Computed values

With r²SCAN, we obtain for an O atom (bonded to 3 Ga; 2.86 Å from the defect) at an O vacancy holding two H (charge 0; as two H on metals; the missing O was bonded to 3 Ga; nearest metals Ga at 1.9 Å, Ga at 2.3 Å, Ga at 2.7 Å, Ga at 3.0 Å and Ga at 3.3 Å) in non-crystalline In-Ga oxide of metal composition In:Ga = 1:2 (remark: not checked against measurements; a learned potential made the glass; includes a lasting rearrangement of the glass; with the core hole its sign may differ) an O 1s BE shift (initial state only) vs. mean O BE of the defect-free film of 0.01 eV and an initial-state O 1s core-level binding energy shift relative to the same atom in the defect-free structure of -0.09 eV.
With r²SCAN, we obtain for an O atom (bonded to 1 Ga and 3 Zn; 3.99 Å from the defect) at an O vacancy (charge 0; the missing O was bonded to 3 Ga; nearest metals Ga at 1.4 Å, Ga at 1.7 Å, Ga at 2.4 Å, Zn at 3.4 Å and Zn at 3.7 Å) in non-crystalline Ga-Zn oxide of metal composition Ga:Zn = 1:2 (remark: not checked against measurements; a learned potential made the glass; includes a lasting rearrangement of the glass; with the core hole its sign may differ) an O 1s BE shift (initial state only) vs. mean O BE of the defect-free film of 0.10 eV and an initial-state O 1s core-level binding energy shift relative to the same atom in the defect-free structure of -0.22 eV.
Calculations on an O atom (bonded to 4 In; 3.49 Å from the defect) at interstitial H (charge -1; as H on metal; nearest metals In at 1.8 Å, In at 2.1 Å, Ga at 2.7 Å, Ga at 2.8 Å and In at 3.2 Å) in amorphous In-Ga-Zn oxide (In:Ga:Zn = 2:3:1) with r²SCAN (remark: not checked against measurements; a learned potential made the glass; the structure isn't a minimum in HSE06; usually not the lowest form at this charge; includes a lasting rearrangement of the glass; without the cell's charged background, about 0.2 eV higher per unit of positive charge; with the core hole its sign may differ) yield an O 1s BE shift (initial state only) vs. mean O BE of the defect-free film of 0.16 eV and an initial-state O 1s core-level binding energy shift relative to the same atom in the defect-free structure of 0.10 eV.
With r²SCAN, we obtain for an O atom (of a hydroxyl; neighbours Zn at 1.91 Å (which has 4 O), Zn at 1.99 Å (3 O); H at 0.969 Å; 0.97 Å from the defect) at interstitial H (charge -1; as a hydroxyl; nearest metals Zn at 2.5 Å, Zn at 2.6 Å, Zn at 3.0 Å, Ga at 3.0 Å and Zn at 3.2 Å) in non-crystalline Ga-Zn oxide of metal composition Ga:Zn = 1:1 (remark: not checked against measurements; a learned potential made the glass; metals trap two of the electrons; without the cell's charged background, about 0.2 eV higher per unit of positive charge; with the core hole its sign may differ) an O 1s BE shift (initial state only) vs. mean O BE of the defect-free film of 0.41 eV and an initial-state O 1s core-level binding energy shift relative to the same atom in the defect-free structure of 0.56 eV.